Relaxed structures from a DFT study of an N vacancy near the interface of Si3N4 on GaN(1-100)

They can include metastable forms and reference structures, such as a clean host or a free molecule. Learned potentials proposed many of the starting structures, and made any amorphous part.

A periodic cell (Ga80H18N149Si50, charge -1), relaxed in HSE06:
297
Lattice="12.7344 0 0 0 10.3688 0 -0.7444 -0.0573 24.4299" pbc="T T T"
Ga 4.641 2.524 0.163
Ga 10.926 2.452 0.544
Ga 7.725 2.621 0.451
N 1.442 9.604 0.632
Ga 1.512 2.535 0.662
N 1.389 4.59 0.722
N 7.551 4.63 0.722
N 10.844 9.688 0.698
N 10.797 4.466 0.789
N 4.734 9.657 0.82
Ga 1.297 7.681 0.931
Ga 4.511 7.691 0.922
Ga 10.83 7.715 0.935
Ga 7.682 7.731 0.961
N 7.756 9.68 0.961
N 12.549 1.936 1.542
N 6.174 2.034 1.51
N 9.311 1.969 1.537
Ga 12.554 10.345 1.508
Ga 3.062 0.002 1.631
N 3.125 1.973 1.591
Ga 9.34 0.028 1.723
Ga 12.479 5.146 1.688
Ga 3.148 5.211 1.715
Ga 9.196 5.15 1.735
Ga 6.185 0.091 1.75
Ga 5.852 5.19 1.771
N 12.413 7.104 1.845
N 2.882 7.158 1.845
N 6.102 7.137 1.862
N 9.261 7.091 1.868
Ga 3.021 2.598 3.439
Ga 6.15 2.615 3.41
Ga 9.32 2.583 3.435
Ga 12.519 2.563 3.426
N 12.523 9.739 3.42
N 12.484 4.514 3.52
N 9.345 9.738 3.546
N 2.978 9.754 3.488
N 2.933 4.535 3.571
N 6.129 4.54 3.598
N 9.284 4.522 3.552
Ga 2.928 7.792 3.619
Ga 6.115 7.803 3.626
Ga 9.295 7.772 3.637
Ga 12.474 7.777 3.613
N 6.153 9.769 3.572
Ga 1.37 0.011 4.378
Ga 4.55 0.027 4.445
Ga 10.954 0 4.409
N 1.387 1.958 4.374
N 4.585 1.97 4.418
N 7.739 1.964 4.394
N 10.925 1.951 4.384
Ga 1.345 5.17 4.442
Ga 10.895 5.165 4.445
Ga 7.748 0.019 4.454
Ga 4.526 5.179 4.483
Ga 7.705 5.185 4.48
N 1.331 7.132 4.513
N 4.52 7.144 4.525
N 7.703 7.141 4.538
N 10.89 7.122 4.528
Ga 1.376 2.587 6.233
Ga 10.925 2.578 6.246
N 1.367 9.731 6.236
Ga 4.566 2.603 6.26
Ga 7.736 2.596 6.252
N 1.357 4.537 6.296
N 7.722 4.541 6.318
N 10.901 4.529 6.294
N 4.544 4.55 6.326
Ga 1.347 7.771 6.32
Ga 4.536 7.782 6.334
Ga 7.714 7.779 6.343
Ga 10.897 7.762 6.336
N 4.539 9.74 6.279
N 7.743 9.735 6.28
N 10.943 9.723 6.259
Ga -0.205 -0.011 7.184
Ga 2.943 0.006 7.177
Ga 6.143 0.014 7.165
Ga 9.345 -0.006 7.164
N -0.211 1.942 7.189
N 9.335 1.948 7.188
N 2.964 1.961 7.19
N 6.151 1.968 7.213
Ga 2.948 5.18 7.223
Ga 6.136 5.186 7.239
Ga 9.309 5.165 7.229
Ga 12.499 5.158 7.208
N 2.938 7.136 7.238
N 12.491 7.116 7.233
N 6.124 7.142 7.26
N 9.301 7.12 7.252
Ga -0.202 2.554 9.046
Ga 2.973 2.604 9.032
Ga 9.337 2.572 9.041
N -0.224 4.505 9.048
Ga -0.254 7.745 9.049
N -0.19 9.703 9.027
N 2.953 9.734 9.015
N 6.146 9.748 8.98
N 9.338 9.702 8.982
Ga 6.157 2.613 9.063
N 9.29 4.52 9.074
N 2.972 4.552 9.072
N 6.141 4.556 9.079
Ga 9.28 7.746 9.078
Ga 2.943 7.777 9.053
Ga 6.128 7.791 9.082
Ga 7.751 0.001 9.871
Ga 4.56 0.051 9.871
N 10.883 7.066 9.949
Ga 10.927 10.308 9.907
N 1.409 1.926 9.994
N 10.938 1.894 9.971
N 4.547 2.01 10.009
N 7.756 1.964 9.998
Ga 1.366 5.15 9.969
Ga 10.902 5.112 9.959
Ga 4.568 5.193 10.019
Ga 7.706 5.173 10.048
N 1.34 7.111 9.955
N 4.527 7.147 9.989
N 7.69 7.125 10.045
Ga 1.389 10.34 9.991
N 7.753 9.7 11.639
N 4.61 9.794 11.645
N 10.942 9.6 11.689
Ga 1.452 2.537 11.835
Ga 10.967 2.471 11.826
N 10.894 4.413 11.763
N 1.397 4.481 11.793
Ga 1.289 7.747 11.758
Ga 10.829 7.657 11.769
Ga 4.48 7.837 11.785
Ga 7.793 2.608 11.857
Ga 4.56 2.683 11.87
N 4.603 4.631 11.886
N 7.655 4.56 11.911
Ga 7.65 7.777 11.897
N 1.428 9.704 11.857
Ga 6.221 0.059 12.546
N 6.168 1.98 12.648
N -0.307 6.974 12.645
Ga 9.354 10.157 12.619
Ga -0.242 4.971 12.715
N 2.848 7.111 12.707
Ga -0.235 10.257 12.744
Ga 3.132 -0.027 12.766
N 9.377 1.745 12.79
N -0.103 1.86 12.751
Ga 9.326 4.968 12.796
Ga 2.938 5.176 12.767
N 9.268 6.951 12.769
N 5.998 7.382 12.932
N 3.028 1.936 12.976
Ga 6.116 5.309 13.036
H 6.16 2.159 13.652
N 3.84 9.17 14.139
H 11.975 9.877 14.138
Si 2.667 7.986 14.232
N 8.961 9.202 14.201
Si -0.301 7.428 14.312
Si 5.454 8.558 14.348
N 9.297 3.883 14.374
N -0.314 4.046 14.353
N 3.166 4.348 14.414
Si 9.276 7.546 14.445
N 6.37 9.974 14.37
Si 9.579 2.194 14.511
Si -0.107 2.386 14.458
Si 2.907 2.665 14.646
N 1.056 8.451 14.629
N 6.019 4.996 14.979
N 10.877 7.518 14.974
N 11.166 1.778 15.119
Si 7.877 10.041 15.184
N 1.401 2.136 15.39
N 0.28 6.29 15.432
H 11.171 0.861 15.546
Si 4.478 4.42 15.517
N 8.422 6.318 15.479
N 8.586 1.226 15.627
N 2.875 7.14 15.684
N 5.575 7.573 15.739
N 4.271 2.653 15.798
Si 9.175 4.68 15.859
Si -0.372 4.825 15.852
Si 6.761 6.304 16.019
H 10.932 7.28 15.956
Si 1.276 7.442 16.104
H 7.328 3.507 16.47
N 10.768 4.851 16.519
N 7.696 9.034 16.536
Si 4.199 7.11 16.679
H 6.722 8.782 16.671
N 2.208 0.088 16.913
N 8.257 3.549 16.885
N 4.271 5.368 16.974
Si 1.61 1.73 17.133
H 1.563 4.84 17.121
N 0.624 4.475 17.225
Si 8.654 1.869 17.302
Si 4.419 2.232 17.462
N 0.802 7.999 17.589
H 9.906 9.767 17.584
N 6.627 6.244 17.861
Si 8.529 9.452 17.945
Si 1.038 9.699 17.894
N 4.781 0.587 18.003
N 12.042 9.915 17.967
N 2.842 2.502 18.126
Si 10.857 5.319 18.136
N 3.846 8.096 18.058
Si 3.428 9.833 18.099
N 5.613 3.282 18.233
Si 5.389 5.083 18.227
N 7.733 0.651 18.293
N 0.227 1.963 18.258
N 10.093 2.09 18.297
N 10.918 7.01 18.329
Si 12.094 8.185 18.501
Si 11.494 1.016 18.726
Si 0.347 3.657 18.705
H 2.374 6.148 18.824
N 8.464 8.053 18.946
Si 6.199 0.264 19.009
N 9.334 5.115 18.99
N 11.568 4.19 19.24
Si 6.857 7.485 19.265
N 2.11 9.815 19.256
Si 9.961 3.498 19.434
Si 9.54 6.826 19.403
Si 3.427 6.996 19.384
N 6.044 8.989 19.397
N 4.811 5.895 19.666
Si 2.758 2.874 19.845
Si 5.782 2.779 19.915
N 1.54 4.123 19.88
H 7.545 4.3 19.866
N -0.118 8.355 20.1
H 5.377 8.922 20.161
N 11.062 0.437 20.379
N 5.98 1.167 20.478
N 4.299 3.325 20.487
N 6.987 3.81 20.566
Si 1.526 8.89 20.557
N 2.839 7.776 20.81
N 2.167 1.787 21
N 9.467 2.825 20.963
H -0.626 3.328 21.017
N 10 6.876 21.015
N 6.928 7.195 20.988
Si 4.758 4.874 21.074
H 10.72 6.179 21.212
Si 11.913 9.497 21.191
H 7.075 6.238 21.271
H 2.893 1.23 21.437
Si 1.687 4.927 21.412
Si 10.633 1.69 21.576
N -0.6 2.48 21.57
N 3.295 5.319 21.783
N 0.741 9.764 21.827
Si 8.008 3.219 21.896
Si 1 2.251 22.162
Si 5.878 0.953 22.263
N 1.069 6.316 22.282
Si 9.811 7.812 22.397
Si 6.967 8.234 22.433
Si 2.656 7.152 22.468
N 11.001 9.05 22.544
H 11.561 3.828 22.555
N 1.244 3.866 22.65
N 5.539 4.838 22.628
N 8.539 9.007 22.645
N 5.763 9.526 22.626
N 7.082 2.079 22.892
N 8.405 4.582 22.902
N 11.454 4.771 22.938
N 2.717 8.969 23.135
N 4.394 1.143 23.186
N 10.136 1.307 23.205
Si 3.947 4.893 23.419
Si 0.358 5.139 23.446
Si 1.283 9.994 23.408
Si 9.845 10.006 23.395
Si 6.909 5.321 23.539
Si 4.181 9.826 23.487
N 1.118 1.331 23.576
Si 9.932 5.133 23.61
N 6.863 7.021 23.643
N 9.909 6.8 23.733
N 3.53 6.532 23.852
H 0.11 6.819 24.075
H 6.969 9.874 24.405

A periodic cell (Ga80H18N149Si50, charge -2, net moment 1 μB), relaxed in HSE06:
297
Lattice="12.7344 0 0 0 10.3688 0 -0.7444 -0.0573 24.4299" pbc="T T T"
H 7.74 9.938 -0.001
Ga 4.641 2.503 0.184
Ga 10.963 2.459 0.539
Ga 7.771 2.613 0.462
N 1.448 9.639 0.632
Ga 1.529 2.537 0.66
N 10.854 4.466 0.747
N 1.318 4.584 0.65
N 7.752 4.609 0.723
N 10.874 9.699 0.711
N 4.757 9.653 0.849
Ga 1.313 7.712 0.892
Ga 4.51 7.671 0.866
Ga 10.859 7.727 0.925
Ga 7.721 7.747 0.993
N 7.791 9.689 0.985
N 6.216 2.019 1.521
N 9.357 1.966 1.549
Ga 12.574 10.357 1.517
N 3.124 1.949 1.613
N 12.572 1.941 1.552
Ga 2.996 5.202 1.612
Ga 3.075 10.359 1.636
Ga 9.374 0.034 1.737
Ga 6.07 5.225 1.661
Ga 9.303 5.158 1.727
Ga 12.482 5.158 1.655
Ga 6.211 0.086 1.763
N 12.44 7.115 1.834
N 2.885 7.16 1.826
N 9.308 7.1 1.884
N 6.119 7.169 1.86
Ga 3.033 2.598 3.43
Ga 6.169 2.617 3.389
Ga 9.344 2.587 3.433
Ga 12.538 2.569 3.424
N 12.538 9.741 3.43
N 2.946 4.544 3.51
N 12.501 4.522 3.501
N 6.136 4.556 3.508
N 2.99 9.747 3.498
N 9.317 4.527 3.55
Ga 2.942 7.788 3.599
Ga 6.124 7.815 3.62
Ga 9.32 7.778 3.646
Ga 12.495 7.778 3.602
N 9.364 9.742 3.562
N 6.17 9.775 3.591
Ga 1.385 0.013 4.38
Ga 4.561 0.033 4.443
Ga 10.974 0.003 4.417
N 1.401 1.962 4.38
N 4.603 1.979 4.412
N 7.757 1.975 4.393
N 10.946 1.954 4.39
Ga 1.364 5.172 4.421
Ga 4.54 5.188 4.42
Ga 7.715 5.187 4.442
Ga 10.92 5.168 4.445
Ga 7.764 0.028 4.458
N 1.349 7.131 4.508
N 4.532 7.145 4.515
N 7.716 7.141 4.53
N 10.915 7.124 4.533
Ga 1.385 2.586 6.232
Ga 4.575 2.606 6.249
Ga 7.744 2.597 6.246
Ga 10.936 2.578 6.248
N 1.374 9.73 6.24
N 1.367 4.537 6.281
N 7.723 4.544 6.29
N 10.913 4.529 6.294
N 4.553 4.555 6.283
Ga 1.358 7.769 6.312
Ga 4.542 7.781 6.323
Ga 7.721 7.777 6.335
Ga 10.91 7.762 6.338
N 4.546 9.74 6.278
N 7.752 9.735 6.284
N 10.953 9.723 6.267
Ga -0.196 -0.014 7.188
Ga 2.951 0.004 7.176
Ga 6.149 0.013 7.162
Ga 9.352 -0.008 7.167
N -0.201 1.94 7.193
N 9.342 1.948 7.187
N 2.975 1.96 7.186
N 6.158 1.968 7.208
Ga 2.962 5.177 7.202
Ga 6.138 5.185 7.217
Ga 9.311 5.163 7.215
Ga 12.512 5.156 7.204
N 2.948 7.133 7.233
N 9.308 7.118 7.246
N 12.505 7.113 7.233
N 6.13 7.14 7.252
Ga -0.2 2.549 9.049
Ga 2.976 2.598 9.029
Ga 9.337 2.567 9.041
N -0.222 4.5 9.044
Ga -0.249 7.739 9.049
Ga 2.946 7.77 9.05
N -0.19 9.697 9.03
N 2.953 9.728 9.014
N 6.145 9.742 8.977
N 9.337 9.697 8.983
Ga 6.158 2.609 9.059
N 2.974 4.547 9.056
N 9.286 4.516 9.061
N 6.138 4.552 9.063
Ga 9.28 7.739 9.073
Ga 6.127 7.784 9.076
Ga 4.56 0.043 9.872
Ga 7.748 -0.006 9.872
N 10.884 7.058 9.94
Ga 10.926 10.3 9.909
N 1.411 1.919 9.993
N 10.937 1.887 9.971
N 4.549 2.002 10.005
N 7.755 1.957 9.996
Ga 1.368 5.142 9.966
Ga 10.898 5.103 9.953
Ga 4.566 5.185 10.012
Ga 7.703 5.164 10.042
N 1.345 7.104 9.955
N 4.527 7.139 9.987
N 7.689 7.117 10.037
Ga 1.39 10.332 9.993
N 7.743 9.689 11.636
N 4.602 9.783 11.644
N 10.935 9.59 11.689
Ga 1.445 2.525 11.838
Ga 10.957 2.459 11.832
N 10.881 4.4 11.756
N 1.389 4.47 11.789
Ga 10.823 7.646 11.761
Ga 1.287 7.735 11.763
Ga 4.473 7.825 11.79
Ga 7.786 2.594 11.861
Ga 4.553 2.669 11.87
N 7.644 4.547 11.903
N 4.589 4.616 11.875
Ga 7.641 7.764 11.896
N 1.421 9.693 11.855
Ga 6.212 0.04 12.554
N 6.16 1.965 12.649
N -0.315 6.96 12.633
Ga 9.343 10.14 12.622
N -0.112 1.85 12.749
Ga -0.254 4.958 12.712
N 9.265 6.937 12.749
N 2.843 7.095 12.714
Ga -0.241 10.246 12.747
N 9.367 1.727 12.795
Ga 9.312 4.951 12.799
Ga 2.928 5.16 12.77
Ga 3.121 10.327 12.768
N 5.99 7.366 12.927
N 3.021 1.922 12.972
Ga 6.095 5.293 13.031
H 6.15 2.148 13.652
N 3.822 9.156 14.134
H 11.969 9.872 14.14
Si 2.657 7.966 14.249
N 8.936 9.178 14.192
N -0.357 4.033 14.346
Si -0.312 7.412 14.302
N 9.277 3.856 14.373
N 3.144 4.331 14.415
Si 9.261 7.524 14.43
Si 5.43 8.541 14.362
N 6.353 9.954 14.375
Si 9.562 2.169 14.525
Si -0.123 2.376 14.46
Si 2.895 2.648 14.649
N 1.043 8.431 14.622
N 5.982 4.972 14.956
N 10.864 7.507 14.955
N 11.153 1.759 15.121
Si 7.861 10.011 15.195
N 1.384 2.13 15.382
N 0.266 6.269 15.412
N 8.396 6.291 15.425
Si 4.449 4.406 15.53
H 11.164 0.856 15.577
N 8.573 1.191 15.641
N 2.857 7.133 15.708
N 5.533 7.543 15.736
N 4.257 2.633 15.799
Si -0.41 4.818 15.846
Si 9.145 4.66 15.856
H 10.917 7.297 15.945
Si 6.734 6.276 15.982
Si 1.251 7.42 16.109
H 7.301 3.486 16.475
N 10.733 4.863 16.521
N 7.676 9.002 16.537
H 6.712 8.704 16.646
Si 4.168 7.09 16.738
N 2.186 0.062 16.855
N 8.235 3.515 16.878
N 4.229 5.33 17.002
Si 1.602 1.708 17.128
H 1.545 4.809 17.085
N 0.6 4.462 17.199
Si 8.611 1.83 17.323
Si 4.409 2.197 17.468
N 0.746 7.986 17.578
H 9.839 9.674 17.718
N 6.647 6.169 17.751
Si 0.993 9.694 17.837
N 11.993 9.91 17.937
N 4.747 0.552 18.011
Si 8.439 9.376 17.998
N 2.831 2.489 18.116
Si 10.808 5.33 18.146
N 3.811 8.059 18.114
Si 3.392 9.789 18.091
N 0.197 1.954 18.226
Si 5.428 5.056 18.194
N 7.678 0.605 18.324
N 10.056 2.069 18.301
N 5.597 3.248 18.252
N 10.856 7.023 18.35
Si 12.05 8.192 18.513
Si 11.47 1.008 18.713
Si 0.317 3.646 18.674
H 2.479 6.098 18.897
N 9.297 5.098 19.008
N 8.304 7.971 18.97
Si 6.14 0.231 19.057
N 11.54 4.179 19.212
N 2.034 9.887 19.194
Si 9.942 3.486 19.434
Si 9.454 6.821 19.414
Si 6.662 7.365 19.367
N 5.969 8.961 19.493
Si 3.455 6.934 19.598
N 5.114 6.029 19.675
Si 2.75 2.913 19.823
N 1.495 4.109 19.843
H 7.527 4.304 19.904
Si 5.739 2.809 19.954
N -0.128 8.395 20.099
H 5.219 8.938 20.182
N 11.073 0.464 20.384
N 5.894 1.185 20.506
N 4.268 3.467 20.479
Si 1.512 9 20.531
N 6.993 3.778 20.595
N 2.87 8.026 20.827
N 2.218 1.796 20.98
N 9.496 2.821 20.978
H -0.564 3.297 20.969
N 9.978 6.907 21.009
N 6.961 7.201 21.101
Si 4.755 4.977 21.163
H 10.741 6.248 21.18
Si 11.913 9.522 21.2
Si 1.729 5.017 21.316
N 3.263 5.731 21.3
H 2.963 1.266 21.42
H 7.208 6.265 21.39
Si 10.681 1.711 21.59
N -0.545 2.5 21.594
N 0.733 9.826 21.83
Si 8.03 3.208 21.899
Si 1.077 2.299 22.15
N 1.055 6.357 22.222
Si 5.876 0.955 22.293
Si 2.673 7.16 22.387
Si 9.806 7.832 22.4
H 11.583 3.852 22.479
Si 6.979 8.248 22.494
N 11.005 9.062 22.546
N 1.377 3.933 22.578
N 5.479 4.84 22.73
N 8.549 9.032 22.697
N 5.776 9.535 22.68
N 7.108 2.068 22.906
N 8.429 4.602 22.855
N 11.476 4.797 22.86
N 4.397 1.148 23.209
N 10.182 1.321 23.219
N 2.714 8.989 23.195
Si 0.388 5.151 23.359
Si 1.305 10.031 23.406
Si 9.867 10.022 23.41
Si 6.941 5.322 23.548
Si 4.183 9.835 23.516
N 1.174 1.38 23.571
Si 9.965 5.141 23.564
N 9.929 6.806 23.728
N 6.895 7.022 23.697
N 3.49 6.495 23.789
Si 4.161 4.874 24.015
H 0.153 6.866 24.034

A periodic cell (Ga80H18N149Si50, charge -3), relaxed in HSE06:
297
Lattice="12.7344 0 0 0 10.3688 0 -0.7444 -0.0573 24.4299" pbc="T T T"
H 7.746 9.928 0.006
Ga 4.711 2.532 0.184
Ga 10.976 2.461 0.543
Ga 7.783 2.614 0.468
N 1.251 4.576 0.626
N 1.446 9.646 0.627
Ga 1.54 2.557 0.658
N 10.86 4.461 0.733
N 7.802 4.597 0.726
N 10.879 9.697 0.712
Ga 1.321 7.712 0.889
Ga 4.524 7.667 0.872
Ga 10.865 7.726 0.925
N 4.765 9.651 0.855
Ga 7.729 7.733 0.995
N 7.803 9.674 0.99
N 6.253 1.989 1.545
Ga 3.044 5.159 1.495
Ga 12.582 10.359 1.515
N 3.127 1.946 1.615
N 12.578 1.937 1.558
N 9.372 1.959 1.555
Ga 6.117 5.206 1.64
Ga 3.08 10.361 1.63
Ga 9.381 0.029 1.738
Ga 9.326 5.154 1.723
Ga 12.477 5.161 1.65
Ga 6.223 0.068 1.77
N 12.44 7.117 1.839
N 2.883 7.165 1.811
N 9.321 7.096 1.89
N 6.137 7.16 1.873
Ga 3.037 2.607 3.419
Ga 6.179 2.61 3.389
Ga 9.352 2.583 3.432
Ga 12.544 2.568 3.421
N 12.542 9.74 3.434
N 2.946 4.543 3.498
N 6.146 4.548 3.505
N 12.501 4.52 3.503
N 2.994 9.744 3.501
N 9.327 4.523 3.553
Ga 2.943 7.777 3.577
Ga 6.13 7.805 3.623
Ga 9.326 7.773 3.647
Ga 12.501 7.777 3.601
N 9.369 9.738 3.569
N 6.176 9.765 3.605
Ga 1.393 0.012 4.375
Ga 4.562 0.029 4.438
Ga 10.98 0.002 4.416
N 1.404 1.959 4.384
N 4.608 1.974 4.413
N 7.768 1.971 4.404
N 10.951 1.952 4.397
Ga 1.379 5.168 4.401
Ga 4.534 5.182 4.393
Ga 7.718 5.18 4.436
Ga 10.927 5.166 4.445
Ga 7.77 0.025 4.46
N 1.353 7.128 4.508
N 4.533 7.14 4.513
N 7.725 7.135 4.538
N 10.92 7.122 4.54
Ga 1.389 2.587 6.226
Ga 4.578 2.607 6.241
Ga 7.749 2.595 6.246
Ga 10.94 2.577 6.247
N 1.377 9.728 6.243
N 1.368 4.536 6.281
N 7.727 4.542 6.293
N 10.916 4.527 6.301
N 4.557 4.554 6.278
Ga 1.363 7.766 6.306
Ga 4.542 7.777 6.314
Ga 7.725 7.774 6.335
Ga 10.914 7.761 6.338
N 4.548 9.737 6.282
N 7.756 9.732 6.29
N 10.956 9.722 6.273
Ga -0.191 -0.014 7.187
Ga 2.954 0.003 7.172
Ga 6.15 0.011 7.159
Ga 9.355 -0.008 7.167
N -0.197 1.939 7.197
N 9.346 1.946 7.194
N 2.978 1.959 7.188
N 6.161 1.966 7.21
Ga -0.218 5.155 7.2
Ga 2.965 5.175 7.192
Ga 6.138 5.183 7.209
Ga 9.313 5.162 7.213
N 2.951 7.131 7.234
N 12.509 7.113 7.236
N 6.131 7.139 7.253
N 9.312 7.117 7.251
Ga -0.199 2.549 9.048
Ga 2.977 2.598 9.025
Ga 9.339 2.567 9.041
N -0.221 4.5 9.047
Ga -0.246 7.739 9.048
Ga 2.947 7.769 9.046
N -0.188 9.697 9.034
N 2.954 9.727 9.016
N 6.146 9.742 8.979
N 9.339 9.697 8.988
Ga 6.158 2.609 9.056
N 2.974 4.547 9.055
N 9.287 4.515 9.064
N 6.139 4.552 9.062
Ga 9.282 7.739 9.073
Ga 6.127 7.783 9.073
Ga 4.561 0.043 9.871
Ga 7.749 -0.006 9.871
N 10.886 7.058 9.942
Ga 10.928 10.301 9.911
N 1.413 1.919 9.995
N 10.939 1.887 9.975
N 4.549 2.002 10.006
N 7.756 1.957 9.998
Ga 1.37 5.142 9.963
Ga 10.899 5.103 9.953
Ga 4.566 5.185 10.008
Ga 7.703 5.164 10.04
N 1.347 7.104 9.957
N 4.528 7.139 9.988
N 7.689 7.117 10.039
Ga 1.392 10.332 9.992
N 7.743 9.689 11.637
N 4.601 9.783 11.644
N 10.935 9.59 11.693
Ga 1.445 2.525 11.838
Ga 10.956 2.459 11.833
N 10.88 4.401 11.757
N 1.388 4.47 11.789
Ga 10.823 7.646 11.761
Ga 1.287 7.735 11.763
Ga 4.472 7.825 11.789
Ga 7.785 2.594 11.861
Ga 4.551 2.668 11.869
N 7.642 4.547 11.903
N 4.587 4.615 11.874
Ga 7.639 7.763 11.895
N 1.42 9.693 11.856
Ga 6.211 0.039 12.555
N 6.159 1.964 12.65
N -0.316 6.959 12.633
Ga 9.342 10.139 12.624
Ga -0.255 4.957 12.712
N 9.264 6.936 12.748
N 2.843 7.094 12.714
Ga -0.241 10.247 12.749
N 9.366 1.726 12.796
N -0.113 1.851 12.75
Ga 9.311 4.951 12.8
Ga 2.927 5.16 12.77
Ga 3.12 10.327 12.769
N 5.99 7.366 12.926
N 3.019 1.922 12.973
Ga 6.092 5.292 13.031
H 6.149 2.149 13.653
N 3.821 9.155 14.133
H 11.97 9.877 14.144
N 8.932 9.176 14.192
N -0.363 4.034 14.346
Si -0.313 7.41 14.302
Si 2.656 7.965 14.252
N 9.273 3.854 14.373
N 3.138 4.331 14.415
Si 9.257 7.521 14.43
Si 5.428 8.54 14.364
N 6.351 9.952 14.375
Si 9.559 2.167 14.527
Si -0.124 2.378 14.462
N 1.041 8.429 14.62
Si 2.891 2.648 14.652
N 5.975 4.969 14.951
N 10.862 7.506 14.953
N 11.151 1.759 15.12
Si 7.859 10.009 15.198
N 1.379 2.13 15.382
N 0.265 6.267 15.41
N 8.39 6.289 15.418
Si 4.443 4.407 15.533
H 11.163 0.863 15.589
N 8.571 1.189 15.642
N 2.855 7.133 15.709
N 5.527 7.54 15.734
N 4.251 2.633 15.799
Si -0.414 4.818 15.847
Si 9.14 4.659 15.857
H 10.915 7.304 15.945
Si 6.727 6.27 15.981
Si 1.249 7.419 16.111
H 7.292 3.491 16.493
N 10.727 4.867 16.519
N 7.673 9 16.537
H 6.711 8.693 16.644
Si 4.164 7.092 16.748
N 2.179 0.062 16.852
N 8.233 3.512 16.877
N 4.223 5.33 17.003
Si 1.597 1.707 17.134
H 1.542 4.805 17.082
N 0.596 4.459 17.196
Si 8.607 1.827 17.329
Si 4.402 2.198 17.472
N 0.736 7.986 17.574
N 6.646 6.157 17.738
H 9.83 9.67 17.726
Si 0.987 9.693 17.837
N 11.986 9.911 17.934
N 4.74 0.553 18.009
Si 8.429 9.373 18.004
N 2.824 2.493 18.116
Si 10.799 5.334 18.146
N 3.808 8.062 18.115
Si 3.387 9.784 18.093
N 0.19 1.956 18.227
N 5.592 3.246 18.248
Si 5.424 5.055 18.198
N 7.67 0.604 18.322
N 10.052 2.069 18.3
N 10.844 7.027 18.348
Si 12.043 8.193 18.516
Si 11.465 1.006 18.718
Si 0.315 3.649 18.677
H 2.478 6.114 18.88
N 9.291 5.098 19.007
N 8.29 7.967 18.971
Si 6.13 0.235 19.061
N 11.535 4.183 19.205
N 2.026 9.891 19.192
Si 9.94 3.487 19.439
Si 9.442 6.821 19.422
Si 6.645 7.365 19.385
N 5.96 8.966 19.492
Si 3.447 6.912 19.636
N 5.127 6.034 19.678
Si 2.747 2.924 19.827
N 1.49 4.12 19.839
H 7.534 4.299 19.897
Si 5.736 2.811 19.957
N -0.13 8.394 20.098
H 5.217 8.946 20.19
N 11.062 0.457 20.381
N 5.885 1.185 20.507
N 4.266 3.477 20.47
Si 1.509 9.011 20.538
N 7.01 3.754 20.579
N 2.868 8.044 20.83
N 2.224 1.804 20.983
N 9.503 2.819 20.979
H -0.57 3.308 20.967
N 9.979 6.912 21.008
N 6.963 7.209 21.108
Si 4.745 4.975 21.195
H 10.73 6.242 21.189
Si 11.905 9.517 21.2
Si 1.723 5.037 21.321
N 3.256 5.753 21.261
H 2.977 1.298 21.438
H 7.072 6.253 21.412
Si 10.684 1.709 21.589
N -0.542 2.495 21.569
N 0.719 9.84 21.826
Si 8.03 3.206 21.899
Si 1.073 2.309 22.146
N 1.067 6.371 22.243
Si 5.883 0.952 22.3
H 11.56 3.872 22.446
Si 2.692 7.191 22.405
Si 9.797 7.829 22.404
Si 6.976 8.243 22.51
N 11 9.056 22.546
N 1.364 3.943 22.565
N 5.469 4.828 22.73
N 8.547 9.033 22.701
N 5.78 9.535 22.687
N 8.422 4.602 22.845
N 11.456 4.819 22.812
N 7.123 2.058 22.905
N 4.409 1.152 23.211
N 10.192 1.317 23.218
N 2.707 9.037 23.18
Si 0.366 5.153 23.357
Si 9.868 10.02 23.412
Si 1.299 10.053 23.402
Si 6.916 5.304 23.549
Si 4.185 9.842 23.523
N 1.155 1.395 23.567
Si 9.954 5.139 23.552
N 3.594 6.581 23.741
N 9.925 6.805 23.73
N 6.907 7.009 23.701
H 0.118 6.878 24.037
Si 4.082 4.88 24.151
